First-principles data

At the rev-vdW-DF2 level, SiH3N(CH3)2* dissociation into N(CH3)2* + SiH3* on the silicon-terminated (210) surface of TiSi (b < c < a setting) (remark: not checked against measurements) shows a reaction energy (each species adsorbed separately) of 0.11 eV.
At the optB88-vdW//rev-vdW-DF2 level, the reaction Al(CH3)I* → AlI* + CH3* on Cu(111) (remark: this method puts whole depositions too far uphill; a bond is so stretched that an adsorbate may be little more than its pieces) shows a reaction energy (each species adsorbed separately) of 0.93 eV.
According to optB88-vdW//rev-vdW-DF2, SiICH2CHCH2* ⟶ SiCH2CHCH2* + I* at the Si-terminated (011) facet of PtSi (lattice constants b < a < c) (remark: not checked against measurements) has a reaction energy (each species adsorbed separately) of -0.14 eV.
According to r2SCAN+rVV10//rev-vdW-DF2, *Al(N(CH3)2)(acac) → *Al(acac) + *N(CH3)2 over CoAl(110) (Al/Co termination, acac = acetylacetonate) (acac: acetylacetonate) (remark: this method puts whole depositions too far uphill; the slab's lower magnetic state isn't used) has a reaction energy (each species adsorbed separately) of 0.26 eV.
At the RPBE//rev-vdW-DF2 level, the surface step NH3* + F* ⟶ NH2* + HF* on C54-type TiSi2(111) terminated by Si (remark: not checked against measurements) shows a reaction energy (each species adsorbed separately) of 0.85 eV.
According to rev-vdW-DF2//r2SCAN+rVV10, the reaction MoF6 → MoF5* + F* (dissociative adsorption) on Mo(110) surface, no adsorbates or surface termination groups (1.12 nm² cell) (remark: not checked against measurements; a structure isn't fully relaxed; other bonds change too) has a reaction energy (from the separated reactants to the product) of -4.87 eV.
According to rev-vdW-DF2, the loss of one Cl atom from adsorbed Al(CH3)Cl2 to the Rh(111) surface, leaving Al(CH3)Cl* and Cl* (remark: this method puts whole depositions too far uphill) has a reaction energy (each species adsorbed separately) of -0.21 eV.
At the rev-vdW-DF2 level, the rearrangement of adsorbed Ta(NH)Cl5 to adsorbed Ta(HCl)NCl4 on the N-terminated (10-11) surface of ε-TaN (remark: this method puts whole depositions too far uphill) shows a reaction energy (each species adsorbed separately) of 1.18 eV.
According to optB88-vdW//rev-vdW-DF2, the reaction O2* → 2 O* on Ru(10-15) (remark: not checked against measurements) has a reaction energy (each species adsorbed separately) of -3.57 eV.
At the RPBE//rev-vdW-DF2 level, Al(CH3)Cl* → Al(CH3)* + Cl* on Al/Ni-terminated NiAl(110) (remark: this method puts whole depositions too far uphill) shows a reaction energy (each species adsorbed separately) of 0.49 eV.
According to RPBE//r2SCAN+rVV10, the reaction O-H* + O-SiHCl2* → (O)2SiHCl* + HCl (later ligand exchange; following O-H* + SiHCl3 → O-SiHCl2* + HCl; the grafted Si is bonded to one O of the surface) on amorphous InGaZnO4 with 6.9×10¹⁴ OH/cm² (1.16 nm² cell) (remark: not checked against measurements; may be largely strain; one patch of a glass that a learned potential made) has a reaction energy (to the separated products) of 0.04 eV, a reaction energy (to the adsorbed products, before desorption) of -0.05 eV and a desorption energy of the gaseous product of 0.10 eV.
According to RPBE//rev-vdW-DF2, the formation of Ir(acac)* and O* from IrO(acac)* on the Ir(111) facet (acac: acetylacetonate) (remark: this method puts whole depositions too far uphill) has a reaction energy (each species adsorbed separately) of 0.37 eV.
According to r2SCAN+rVV10, the reaction Si-O + HCl → Si-Cl + H-O of one molecule with one Si-O bond in OSG network (SiCOH) of composition Si27C18O45H54 with 1.5 silicon atoms per CH3 group (at one 1.65 Å bond picked for a low transition state, with the attacked Si bonded to 3 O and 1 C, and the leaving O to 2 Si at an angle of 127° to the bond) (remark: this method missed its lab check on reaction energies; the glass is a bond-switching model) has a reaction energy (from the free gas and the empty glass, negative if favourable) of -0.01 eV.
According to rev-vdW-DF2, the decomposition of surface-bound CH2OH to surface-bound CH2 and OH on aluminum-terminated RuAl(100) (remark: not checked against measurements) has a reaction energy (each species adsorbed separately) of -0.83 eV.
At the optB88-vdW//rev-vdW-DF2 level, the reaction CH2C(CH)N* → CH2CCH* + N* on Ni/Si-terminated NiSi(010) (axes b < a < c) (remark: not checked against measurements) shows a reaction energy (each species adsorbed separately) of -0.89 eV.
According to RPBE//rev-vdW-DF2, surface decomposition of WO2F* to WO2* + F* on the Si termination of tetragonal-phase WSi2(112) (remark: this method puts whole depositions too far uphill; the surface itself rearranges) has a reaction energy (each species adsorbed separately) of -0.52 eV.
At the rev-vdW-DF2 level, dissociation of adsorbed Ti(C2H5)Br3 into adsorbed Ti(C2H4)Br3 and an adsorbed H atom on Al-terminated γ-TiAl(110) (remark: this method puts whole depositions too far uphill) shows a reaction energy (each species adsorbed separately) of 0.07 eV.
According to rev-vdW-DF2//r2SCAN+rVV10, the reaction Mo(MeCp)(CO)2(NO) → Mo(CO)2(NO)* + MeCp* (opening one of the surface's Si-Si bonds; Mo(MeCp)(CO)2(NO) = dicarbonyl(methylcyclopentadienyl)(nitrosyl)molybdenum) on H-capped silicon (100)-(2×1) surface, one H on each atom of the dimers (1.18 nm² cell) (remark: not checked against measurements) has a reaction energy (from the separated reactants to the adsorbed products) of 1.75 eV.
According to rev-vdW-DF2, CH3CCHCCH3* → CH3CCHCCH2* + H* on Co/Si-terminated CoSi(100) (remark: not checked against measurements) has a reaction energy (each species adsorbed separately) of -0.15 eV.
According to optB88-vdW//rev-vdW-DF2, the decomposition of surface-bound SiFN(CH3)2 to surface-bound N(CH3)2 and SiF on silicon-terminated CoSi2(111) (remark: not checked against measurements) has a reaction energy (each species adsorbed separately) of 0.23 eV.
According to r2SCAN+rVV10//rev-vdW-DF2, the reaction Ni(acac)* → Ni* + acac* on Si-terminated NiSi2(111) (acac: acetylacetonate) (remark: this method puts whole depositions too far uphill) has a reaction energy (each species adsorbed separately) of 0.12 eV.
At the optB88-vdW//rev-vdW-DF2 level, the decomposition of adsorbed SiH2N(C(CH3)(NCH3))(CH3) to adsorbed SiHN(C(CH3)(NCH3))(CH3) and adsorbed H over Ni-terminated δ-Ni2Si(100) (indexed with b < a < c) (remark: not checked against measurements) shows a reaction energy (each species adsorbed separately) of 0.16 eV.
At the r2SCAN+rVV10//rev-vdW-DF2 level, W(CO)6(ads) → W(CO)5(ads) + CO(ads) on W(110) (remark: this method puts whole depositions too far uphill) shows a reaction energy (each species adsorbed separately) of -6.64 eV.
According to rev-vdW-DF2//r2SCAN+rVV10, the reaction O-H* + MoCl5 → O-MoCl4* + HCl at a full inhibitor layer of (dimethylamino)trimethylsilane (bound by SiMe3(NMe2) + H* → SiC3H9* + C2H7N; 2.7 per nm²) on amorphous WO3 with 4.1 × 10¹⁴ OH/cm² (model of W native oxide) (1.46 nm² cell) (remark: not checked against measurements; a product has no bond to the surface, and might desorb; a surface atom is drawn up, over an unknown barrier; may be too low, as electrons probably enter the slab's coarsely sampled conduction band; one patch of a glass that a learned potential made) has a reaction energy (from the separated reactants to the separated products) of -0.23 eV.